Q: What does PBEsol+D3(BJ)+SOC give for CaCu2AlS4 in I-42m, #121 (in the CaAg2AlS4 lattice) (remark: doubtful: the average over energy may be far from the value at the Fermi level itself, and can even change the other way)?
A: The electronic DOS in a window of about ±0.2 eV centered on the Fermi energy is 0.378 states/eV per atom.

Task: estimate the HSE06+D3(BJ) result for VHfS3Se in P3m1, #156.
Answer: calculated band gap E_g 0.0 eV

Task: estimate the BEEF-vdW result for CsKAsH in P3m1 (remark: doubtful).
Answer: hole effective mass (harmonic mean over directions) 1.609 m₀

Task: estimate the r2SCAN+D3(BJ) result for TaSn3S4Se4 in P3m1, #156.
Answer: electronic DOS in a window of about ±0.4 eV centered on the Fermi energy 0.268 states/eV per atom

Q: What does DFT (PBEsol) give for Ti3Pt4 in I4/mmm, #139 (-0.8% uniaxial deformation along [100]) (remark: without LO-TO splitting)?
A: The highest-frequency Γ mode without LO–TO splitting is 268 cm-1.

Q: What does DFT (PBEsol) give for Hf3TiC2N2 in P-6m2, #187?
A: The intrinsic resistivity at 300 K is 34 μΩ cm.

Q: What does r2SCAN+SOC give for B5N2P2As in Cm, #8?
A: The calculated band gap E_g is 0.4 eV.

Task: estimate the BEEF-vdW result for Ag2PbSeTe2 in Cmc21.
Answer: electronic DOS in a window of about ±0.4 eV centered on the Fermi energy 0.556 states/eV per atom

Task: estimate the r2SCAN+SOC result for Ag2SiSn in P4/mmm, #123.
Answer: average volume per atom 19 Å³ per atom

Q: What does DFT (r2SCAN) give for NaIn2I3 in Immm, #71?
A: The cell parameter a is 4.722 Å, the unit-cell parameter b is 6.851 Å, the unit-cell parameter c is 14.76 Å, the density is 4.406 g/cm^3 and the nearest-neighbor distance averaged over all atoms is 3.328 Å.

Task: estimate the DFT-LDA result for MgPb2ZnTe4 in R3m, #160.
Answer: average volume per atom 36 Å³ per atom

Task: estimate the mTASK result for Lu2HfN3 in P-3m1, #164.
Answer: electronic DOS in a window of about ±0.2 eV centered on the Fermi energy 0.143 states/eV per atom